Crystal & Symmetry & Case & Theory & Remark & Result \\
\hline
Ba3NaO6Sb & R-3c & neutral vacant Sb site (Va(Sb)), periodic cell with 44 atoms & AM05 & - & net spin moment of the cell 5 μB; largest spin moment on one atom 0.575 μB \\
H6PNO4 & I-42d & Si substituting for P, 1 in 4 & PBEsol+D3(BJ) & - & net spin moment of the cell 1 μB \\
Al2S2ClBr & Cm & neutral Br vacancy, 36-atom cell & r²SCAN+D3(BJ) & - & net spin moment of the cell 1 μB; largest spin moment on one atom 0.292 μB \\
K4O4Th & C2/m & neutral Th-on-K antisite defect (Th(K)) (4-fold site), periodic cell with 27 atoms & r2SCAN & doubtful & net spin moment of the cell 1 μB \\
BrClFrH & Pm & neutral vacant Br site (Va(Br)), periodic cell with 32 atoms & r²SCAN+D3(BJ)-ATM & - & net spin moment of the cell 1 μB; largest spin moment on one atom 0.585 μB \\
In3AlAs4 & R3m & neutral As vacancy (site 6 of 8), 48-atom cell & r2SCAN & doubtful & net spin moment of the cell 0.333 μB; largest spin moment on one atom 0.045 μB \\
LaPO4 & P21/c & N substituting for O (site 2 of 4), 1 in 16 & r2SCAN & - & net spin moment of the cell 1 μB; largest spin moment on one atom 0.555 μB \\
KPbIrH6 & P3m1 & Sn substituting for Ir, 12.5% Sn & r²SCAN+rVV10 & doubtful & net spin moment of the cell 0.500 μB; largest spin moment on one atom 0.017 μB \\
Ba2CaSrTe4 & P2/m & As replacing Te (As(Te)) (next to 3 Ba, 2 Ca and 1 Sr), As doping level: 12.5% & vdW-DF2 & - & net spin moment of the cell 0.905 μB; largest spin moment on one atom 0.583 μB \\
AuLa2LiO2Se2 & P-4m2 & neutral Se-on-Au antisite defect (Se(Au)), periodic cell with 32 atoms & PBEsol & - & net spin moment of the cell 0.999 μB; largest spin moment on one atom 0.234 μB \\
Br2FeH4O2 & C2/m & Cr replacing Fe (Cr(Fe)), 1 of 5 replaced & PBEsol & doubtful: the moment doesn't fit the electron count, so bands are partly filled on this k-mesh & net spin moment of the cell 19.46 μB; largest spin moment on one atom 3.318 μB \\
wolframite-type InO4V & P2/c & Ru replacing In (Ru(In)), 1 of 8 replaced & N12 & - & net spin moment of the cell 0.999 μB; largest spin moment on one atom 0.720 μB \\
Ca2FeO6Pb & P21/c & Na replacing Ca (Na(Ca)), 1 of 8 replaced & r2SCAN & not the ground state & net spin moment of the cell 15 μB; largest spin moment on one atom 3.213 μB \\
IrLiO6Sr3 & R-3c & Ba replacing Sr (Ba(Sr)), 1 of 12 replaced & r2SCAN & - & net spin moment of the cell 8 μB; largest spin moment on one atom 0.960 μB \\
AlO6Sc2Y & R3 & neutral vacant Al site (Va(Al)), periodic cell with 40 atoms & PBEsol & - & net spin moment of the cell 3 μB; largest spin moment on one atom 0.412 μB \\
Ba3HfO9Ti2 & P-3m1 & neutral vacant Ba site (Va(Ba)) (site 2 of 2), periodic cell with 30 atoms & PBEsol & doubtful: the moment doesn't fit the electron count, so bands are partly filled on this k-mesh & net spin moment of the cell 1.89 μB; largest spin moment on one atom 0.287 μB \\
Ba2LaO6Ta & R-3 & Eu replacing La (Eu(La)), 1 of 4 replaced & DD-PBE0 & - & net spin moment of the cell 6 μB; largest spin moment on one atom 5.902 μB \\
Fe2O14P4Pb & P-1 & N replacing O (N(O)) (site 1 of 7), 1 of 28 replaced & r2SCAN & not the ground state & net spin moment of the cell 19 μB; largest spin moment on one atom 4.123 μB \\
Al4GeN6Zn & Cm & neutral vacant N site (Va(N)) (site 3 of 4), periodic cell with 36 atoms & PBEsol & - & net spin moment of the cell 1 μB; largest spin moment on one atom 0.092 μB \\
MoSeTe7W3 & P3m1 & Bi replacing Te (Bi(Te)) (site 3 of 7), 1 of 21 replaced & r2SCAN & doubtful: the moment doesn't fit the electron count, so bands are partly filled on this k-mesh & net spin moment of the cell 0.611 μB; largest spin moment on one atom 0.124 μB \\
Zn4P6N12Se & I-43m & neutral Se-on-P antisite, 46-atom cell & PBEsol & - & net spin moment of the cell 1 μB; largest spin moment on one atom 0.138 μB \\
BaLaNO & Pmc21 & neutral vacant Ba site (Va(Ba)), periodic cell with 32 atoms & r2SCAN & doubtful: it relaxed to a cell whose proportions differ from the given one's by over 8% & net spin moment of the cell 2 μB; largest spin moment on one atom 0.617 μB \\
CaPdO3 & P6322 & neutral Pd vacancy, 30-atom cell & TASK & - & net spin moment of the cell 4 μB; largest spin moment on one atom 0.396 μB \\
Cl6LiLuRb2 & Fm-3m & neutral vacant Lu site (Va(Lu)), periodic cell with 40 atoms & r2SCAN & - & net spin moment of the cell 1 μB; largest spin moment on one atom 0.209 μB \\